GeCSi₆ (space group Pm) / revTPSS (remark: doubtful: it includes the strain energy of another functional's geometry) / energy relative to the composition-weighted average of GeSi₃ and CSi₃ in their P2/m forms 14.26 meV per atom
Al₂GaInSb₄ (space group Cm), (010) face, 6.6 Å thick layer / LDA / ionization potential 4.97 eV
wurtzite GaAs, point defect Al_{Ga}, 1/24 substitution / HSE06 / calculated largest spacing between adjacent energy levels near the Fermi level 1.079 eV / calculated highest occupied to lowest unoccupied eigenvalue gap 1.079 eV; vs lab value: GaAs (phase not stated): band gap 1.43 eV (low-temperature grown)
ZrTe₅ (space group Cmcm), nanosheet, 3 ML / r2SCAN+D3(BJ) / avg. NN distance rNN 2.887 Å / distance between the outermost atomic planes 20.20 Å / mean interlayer spacing ⟨d⟩ 7.392 Å
AlN, (11-20) film, about 8 Å thick / PBE / ionization potential 5.64 eV
MnPS₃, nanosheet / WC (remark: not the ground state) / magnetic moment per atom 0.92 μ_B/atom
Sn₃Ge₅S₄Se₄ (space group Pm), nanosheet, 2 ML / r2SCAN+rVV10 / avg. NN distance rNN 2.504 Å / distance between the outermost atomic planes 19.36 Å / mean interlayer spacing ⟨d⟩ 11.04 Å
CaAs2O6 (space group P-31m) / r2SCAN+D3(BJ) / volume per atom 11.4 Å³ per atom
MoW₂S₅Se (space group Cm), nanosheet, 2 ML / GLLB-SC / electron effective mass 0.37 m₀
TaWC (space group P3m1) / PBEsol / volume per atom 12.9 Å³ per atom
Y3Hf3CoHg2 (space group Amm2), neutral Y-on-Hf antisite (next to 2 Co), 27-atom cell / PBE / density of electronic states g(E) within roughly 0.4 eV on either side of the Fermi level 1.105 states/eV per atom
6H-SiC (space group P63mc), B substituting for C (site 1 of 3), 16.7% B / PBE / unit-cell edge length a 3.104 Å / unit-cell parameter c 15.60 Å / avg. dopant–NN distance (4 neighbors) 2.019 Å / relative change in volume per atom 3.384 %
RbCs₂I₃ (space group I4/mmm), (110) face, 3.8 Å thick layer / PBEsol / ionization potential 5.41 eV
ZrN (space group P6₃/mmc) / PBEsol / unit-cell edge length a 3.169 Å / unit-cell parameter c 5.648 Å / crystal density 7.113 g cm⁻³ / avg. NN distance rNN 2.311 Å / shortest interatomic contact 2.311 Å; vs lab value: ZrN (Fm-3m): density 7.32 g/cm³ (theoretical density)
AgHF₂ (space group R3̄m) / LDA (remark: doubtful: it includes the strain energy of another functional's geometry) / formation energy from the elements -1.39 eV/atom
In5Al2GaTe8 (space group C2) / PBEsol / volume per atom 29.7 Å³ per atom
α-NaAlO2 (space group R-3m), (11-20) surface, 8.6 Å film / PBEsol / avg. NN distance rNN 1.964 Å / film thickness (nucleus to nucleus) 7.895 Å / shortest interatomic contact 1.765 Å
YSc4N5 (space group I4/m) / PET-MAD-S 1.6 (machine-learned potential) / B0 179 GPa
Ga2Al3As5 (space group Cm), Si substituting for Ga (site 2 of 2), 1 in 6 / r2SCAN / unit-cell edge length a 6.967 Å / unit-cell edge length b 4.017 Å / unit-cell parameter c 16.46 Å / avg. dopant–NN distance (4 neighbors) 2.396 Å / relative change in volume per atom -0.050 %
PbSi₅ (space group P3m1), point defect Al_{Pb}, 1/4 substitution / MACE-MPA-0 (machine-learned potential) / energy of substitution -1.02 eV
Ta₃Ge₄Si₂ (space group C222) / r2SCAN / density of electronic states g(E) within roughly 0.2 eV on either side of the Fermi level 0.353 states/eV per atom
GaInN₂ (space group R3m), (112̄0) face, 10.2 Å thick layer / PBE / ionization potential 5.28 eV
Ti2SiGe (space group P-6m2), (11-20) surface, 5.2 Å film / PBEsol / density of electronic states g(E) within roughly 0.2 eV on either side of the Fermi level 0.918 states/eV per atom
CdI2-type PtO₂ / LDA / volume per atom 11.1 Å³ per atom